Computed values

Formula & System & Method & Remark & Result \\
\hline
hydroxylated HfO$_2$($\bar{1}$11) in the monoclinic phase, with terminal OH at 2.3 per nm², bridging OH at 2.3 per nm² and H$_2$O at 2.3 per nm² & etch step *Hf + *OH + HBr(g) → *Hf-Br + H2O(g) (HBr turning OH into H2O), periodic surface cell, 1.31 nm² in area & HSE06-D3(BJ)//r2SCAN+rVV10 & not checked against measurements & ΔE (separated reactants → separated products) -0.71 eV; energy of the adsorbed product state with respect to the separated reactants -1.78 eV; desorption energy of the gaseous reaction product 1.07 eV \\
phosphosilicate glass with one P to eight Si (modelled as Si32P4O74) & reaction Si-O + H2O → Si-OH + H-O of one molecule with one Si-O bond, at one 1.62 Å bond picked as typical, with the attacked Si bonded to 4 O, and the leaving O to 2 Si at an angle of 137° to the bond & rev-vdW-DF2 on r2SCAN+rVV10 geometries & the same calculation in r2SCAN+rVV10 missed its lab check on reaction energies; the glass is a bond-switching model; includes a lasting rearrangement of the glass & reaction energy relative to the gas-phase molecule and the pristine glass (negative = exothermic) 0.14 eV \\
clean Mo(110) & reaction Ru(C6H6)(chd) → C12H13Ru* + H* (by C-H scission; Ru(C6H6)(chd) = (benzene)(1,3-cyclohexadiene)ruthenium), 1.12 nm² of surface per supercell & RPBE//r2SCAN+rVV10 & not checked against measurements & ΔE, separated reactants → adsorbed products, annealed surface -1.81 eV \\
the reaction AlCl2* → AlCl* + Cl* on Al/Co-terminated CoAl(110) & - & RPBE//rev-vdW-DF2 & this method puts whole depositions too far uphill & ΔE$_{rxn}$ (species adsorbed separately) -0.22 eV \\
reaction WH2Cp2* + H* → WHCp2* + H2* on W(110) & - & rev-vdW-DF2 & this method puts whole depositions too far uphill & ΔE$_{rxn}$ (species adsorbed separately) 0.87 eV \\
amorphous SiO$_2$ film surface with an areal OH density of 4.1/nm² & reaction O-H* + MoCl5 → O-MoCl4* + HCl at a full inhibitor layer of butanoic acid (bound by nPrCOOH + OH* → C4H7O2* + H2O; 3.4 per nm²), 1.45 nm² of surface per supercell & r2SCAN+rVV10 & not checked against measurements; one patch of a glass that a learned potential made; the slab has a lower form & reaction energy with the products still adsorbed, referenced to the separated reactants 1.14 eV \\
adsorbate-free m-ZrO$_2$($\bar{1}$11) & etch step HBr(g) → Br (on 1 Zr) + H (on 1 O) (HBr splitting its H-Br bond, starting over Zr and O), periodic surface cell, 1.33 nm² in area & HSE06-D3(BJ)//r2SCAN+rVV10 & not checked against measurements & reaction energy ΔE$_r$ from the isolated reactants to the product -2.28 eV \\
hydrogen-passivated silicon (111) surface outside the reaction site & reaction Cl* + H* → HCl(g) (recombinative desorption) at two neighbouring top atoms (Ge-Cl and Ge-H), slab model with a 1.15 nm² lateral cell & r2SCAN+rVV10 & not checked against measurements; a state with two lone dangling bonds may have a lower, spin-polarized form & reaction energy to the separated products 2.48 eV; E$_{rxn}$, adsorbed final state, no desorption 2.19 eV; energy cost of desorbing the gaseous product from the surface 0.29 eV \\
reaction H2* → 2 H* on Si-terminated C54-TiSi2(111) precovered with 8.8 Si per nm² & slab area 1.36 × 10⁻¹⁴ cm² per cell & rev-vdW-DF2 & not checked against measurements & ΔE$_{rxn}$ (species adsorbed separately) -0.37 eV \\
reaction Ti(N(CH3)2)2(NH)Cl* → Ti(N(CH3)2)2NCl* + H* on N/Ti-terminated TiN(100) & - & RPBE//rev-vdW-DF2 & this method puts whole depositions too far uphill & ΔE$_{rxn}$ (species adsorbed separately) 0.82 eV \\
bare Ru(0001) & reaction Et2S → C4H9S* + H* (by C-H scission; Et2S = diethyl sulfide), 1.01 nm² cell & RPBE//r2SCAN+rVV10 & not checked against measurements & ΔE, separated reactants → adsorbed products, annealed surface -0.93 eV \\
reaction Rh(acac)* → Rh* + acac* on Rh(111) & acac: acetylacetonate & RPBE//rev-vdW-DF2 & this method puts whole depositions too far uphill & ΔE$_{rxn}$ (species adsorbed separately) 0.51 eV \\